Calculated properties

Q: What does r2SCAN+rVV10 give for a Cl atom (in Cl3Si; bonded to Si) of reacted SiCl4 (split into Cl3Si (on Rh) and Cl (on Rh)) on bare (111)-oriented rhodium surface (coverage 1.01 × 10¹⁴ cm⁻²) (remark: other products may be lower)?
A: The Cl-Si bond distance is 2.05 Å and the height above the topmost non-hydrogen atom of the adsorbate-free surface is 3.8 Å.

Task: estimate the r2SCAN+rVV10 result for trichloro(propyl)silane adsorbed on a-Al2O3 with a surface OH coverage of 7.2 per nm² (in-plane cell area 1.11 nm²) (remark: not checked against measurements; includes a surface proton's move; one patch of a glass that a learned potential made; the slab has a lower form).
Answer: molecular ΔE_ads (negative for binding) -0.95 eV

Q: What does rev-vdW-DF2 give for the reaction 1/2 IrAl(s) + AlH(CH3)2(g) → 1/2 IrAl3(s) + 1/4 C(s) + 7/4 CH4(g) (remark: this method missed its lab check, putting depositions too far uphill)?
A: The electronic contribution to the reaction energy is -1.92 eV, the ΔG_rxn (200 °C, each gas at 1 bar) is -1.93 eV, the ΔG_rxn (300 °C, each gas at 1 bar) is -1.95 eV and the ΔG_rxn (400 °C, each gas at 1 bar) is -1.97 eV.

Task: estimate the r2SCAN ΔSCF result for a Ga atom (with a share of the trapped electrons; neighbours O at 1.89, 1.90 and 1.91 Å; nearest metal Zn at 2.56 Å; 1.7 Å from the defect) at an O vacancy (charge 0; the missing O was bonded to 1 In, 1 Ga and 1 Zn; nearest metals Ga at 1.7 Å, Zn at 1.8 Å, In at 2.4 Å, Zn at 3.2 Å and In at 3.4 Å) in InGaZnO4 in the amorphous state (remark: not checked against measurements; a learned potential made the glass).
Answer: Ga 2p BE shift vs. mean Ga BE of the defect-free film -0.94 eV

Q: What does rev-vdW-DF2 give for dissociation of adsorbed CHC into C2* and H* on Si-terminated NiSi2(111) (remark: not checked against measurements)?
A: The ΔE of reaction with adsorbates at infinite separation is 0.51 eV.

Task: estimate the a collision-limit estimate on ωB97M(2)//PBE0-D3(BJ) result for the gas-phase reaction LaHCl2 → LaCl2 + H (remark: not checked against measurements).
Answer: log10 of the upper-bound first-order rate constant (s⁻¹) in the high-pressure limit at 200 °C -15.6, log10 of the upper-bound first-order rate constant (s⁻¹) in the high-pressure limit at 300 °C -10.2 and log10 of the upper-bound first-order rate constant (s⁻¹) in the high-pressure limit at 400 °C -6.3

Q: What does scalar-relativistic r2SCAN give for a pair of neutral Ca and Ge atoms in vacuum (minimum-energy electronic state among those found)?
A: The excitation energy from the lowest to the next electron configuration found at 2.2 Å is 0.06 eV and the excitation energy from the lowest to the next electron configuration found at 2.4 Å is 0.32 eV.

Q: What does RPBE//rev-vdW-DF2 give for HCOOH* → CHOH* + O* on ethylbenzene-precovered Ru(0001) (1.3 molecules/nm²) (1.59 nm² cell, PhEt: ethylbenzene) (remark: an adsorbed state may be short-lived)?
A: The transition-state energy relative to the separately adsorbed products is 0.94 eV.

Q: What does HSE06 on r2SCAN geometries give for an O atom (bonded to 4 In at 2.14 to 2.38 Å) in amorphous In-Ga-Zn oxide (In:Ga:Zn = 2:2:1) (defect-free, quenched sample 4) (remark: such values missed their lab check; a learned potential made the glass)?
A: The electric quadrupole coupling constant C_Q of the O-17 nucleus is 1.67 MHz.

Q: What does CCSD(T)//PBE0-D3(BJ) give for the gas-phase reaction AlH2Me → AlH + CH4 (remark: not checked against measurements)?
A: The ΔH‡ (298 K), one step is 304.4 kJ/mol.

Task: estimate the CCSD(T)//ωB97X-D3(BJ) result for gaseous H3PO4 (name: phosphoric acid).
Answer: vertical ionisation energy (VIE) 11.63 eV

Q: What does B2GP-PLYP-D3(BJ)//ωB97X-D3(BJ) give for the gas-phase dissociative ionization e⁻ + MoO2(NMe2) → MoO(NMe2) + O⁺ + 2 e⁻ (remark: not checked against measurements)?
A: The thermochemical onset at 0 K is 20.53 eV.

Q: What does transition-state theory on rev-vdW-DF2//r2SCAN+rVV10 give for the reaction Ru(chd)(CO)3 → C9H7O3Ru* + H* (by C-H scission; Ru(chd)(CO)3 = tricarbonyl(1,3-cyclohexadiene)ruthenium) on clean (001) surface of C54-TiSi2 (A = 1.57 nm², P = 10 Pa) (remark: this method missed its lab check on sticking probabilities; the slab has a lower form; with estimated vibrations)?
A: The decadic logarithm of the reaction probability per incident molecule at 250 °C is 0.0.

Q: What does RPBE give for SiH4 on clean Ta-terminated θ-TaN(0001) (undissociated, 1.12 molecules/nm²) (remark: the surface is metastable, as it has a lower form; at best metastable, as a reacted form is lower in r2SCAN+rVV10)?
A: The shortest interfacial Si-Ta bond, adsorbate Si to substrate Ta is 2.58 Å.

Q: What does rev-vdW-DF2//r2SCAN+rVV10 give for the reaction CH4(g) + H* → CH3* + H2(g) (exchange with a surface group; the two bonds swap partners) at a surface Si atom on hydrogen-covered 4H-SiC(0001) (in-plane supercell area 0.98 nm²) (remark: not checked against measurements)?
A: The adsorption energy prior to reaction, negative for binding is -0.09 eV, the energy of reaction between isolated reactants and isolated products is 0.16 eV, the reaction energy ΔE, separated reactants → adsorbed products (before desorption) is 0.12 eV and the energy of desorption of the gaseous product is 0.04 eV.

Task: estimate the B2GP-PLYP-D3(BJ)//ωB97X-D3(BJ) result for the dissociation of an isolated ReOF4 molecule into ReF4 and O⁻ upon capture of a free electron (remark: not checked against measurements).
Answer: thermochemical onset at 0 K 5.14 eV